Computed values

C8H4Cl2O2 [C2/c]
functional: HSE06+D3(BJ)
calculated smallest valence-to-conduction band gap at the same k-point: 5.056 eV

Fe<sub>6</sub>Cu<sub>3</sub>PdNi<sub>2</sub> [P4/mmm, No. 123]
functional: PBEsol
mean atomic volume: 11.5 Å3/atom

In5SbAs4 [I4/mmm], at 2 GPa
functional: PET-OMAD-S (machine-learned potential)
mean atomic volume: 23.0 Å3/atom

C10H16N2O3Te4 [C2/c]
functional: SCAN+rVV10
calculated band gap: 1.88 eV

Hf<sub>2</sub>CAs [P6<sub>3</sub>/mmc, No. 194]
functional: PBEsol+SOC
mean atomic volume: 15.4 Å3/atom

Rh<sub>3</sub>Pd<sub>2</sub> [R-3m, No. 166]
functional: r²SCAN
density of states within about 0.2 eV of the Fermi energy: 1.429 states/eV per atom

PdAg2O [Cmcm]
functional: MACE-MPA-0 (machine-learned potential)
remark: without LO-TO splitting
top zone-centre optical mode: 407 cm-1

sodium hexafluorozirconate [P-31m, No. 162]
functional: PBEsol
remark: doubtful
orientationally averaged effective hole mass (harmonic average): 8.413 mₑ

Ag<sub>2</sub>ScGaS<sub>4</sub> [I-42m, No. 121]
functional: r²SCAN
remark: doubtful
orientationally averaged effective hole mass (harmonic average): 1.180 mₑ

GeSi<sub>5</sub> [P-3m1, No. 164], ε_[0001] = -1%, uniaxial
functional: PBEsol
lowest zone-center optical phonon frequency (negative if imaginary): 53.78 cm-1

SnBrI [Pnma, No. 62]
functional: LDA
orientationally averaged effective hole mass (harmonic average): 0.562 mₑ

La<sub>2</sub>CI<sub>2</sub> [P-3m1, No. 164]
functional: rev-vdW-DF2
bulk modulus: 31 GPa